Computed values

Formula & Space group & Functional & DOS within ~0.2 eV of E$_F$ [states/eV per atom] & Mean carrier speed at the Fermi energy [10⁵ m/s] & Direction-averaged ω$_p$ [eV] & ħω_p,ab [eV] & Intraband plasma frequency ω$_p$ (E ∥ c) [eV] & (ρλ)_avg over directions [10⁻¹⁶ Ω m²] \\
\hline
ZrTaC$_2$ & R$\bar{3}$m & GGA-PBEsol & 0.284 & 7.256 & 6.079 & 5.920 & 6.385 & 10.27 \\